First-principles data

Crystal, Space group, Case, Theory, Remark, Result
Be8PbSn7As12P4(011) slab, P1, -, r²SCAN, may be polar, specific surface energy 0.9 J/m²
RbPd4S2(100) slab, P42/mnm, -, r²SCAN, -, work function Φ 3.2 eV
CaGe(BO3)2, R-3, -, "the study of doping limits (r2SCAN, against HSE06's band edges)", -, "E_CBM − E_pin for n-type doping 1.51 eV; E_pin(p-type) − E_VBM 1.47 eV; min(n-type doping limit below CBM, p-type doping limit above VBM) 1.47 eV"
tetragonal lead tungstate, -, -, HSE06, -, HSE06 minimum same-k energy spacing from the lowest conduction band to the next near the conduction band minimum (up to 5 eV) 0.35 eV
Lu4Hf3O12, P-1, -, HSE06, -, computed energy band gap 6.1 eV
half-Heusler LiGaSn, -, -, r²SCAN, -, bulk modulus K 48 GPa
MgCu5, R32, interstitial Br, r²SCAN, "sensitive to the k-mesh, for that concentration alone, with the framework broken", binding energy of a single interstitial Br atom -2.46 eV
MoCrBe4, P-3m1, -, r²SCAN, -, net magnetization 0.0 μB per atom